| Compound | Symmetry | Case | Method | Remark | ρ_res [μΩ·cm] | Ratio of residual resistivity ρ0 to defect content [μΩ cm per % of sites] |
|---|---|---|---|---|---|---|
| NTi | Fm-3m, #225 | randomly placed O atoms on N sites, N-site fraction 24%, overall site fraction 12.0/100, no phonons, direction-averaged | r2SCAN + Kubo-Greenwood on PBEsol geometries | not checked against measurements | 36.6 | 3.0 |
| TaC | Fm-3m | randomly placed H atoms on C sites, 2.9 per 100 lattice sites, or 6% of the C sites, atoms at rest, averaged over directions | r2SCAN + Kubo-Greenwood on PBEsol geometries | not checked against measurements | 32.9 | 11 |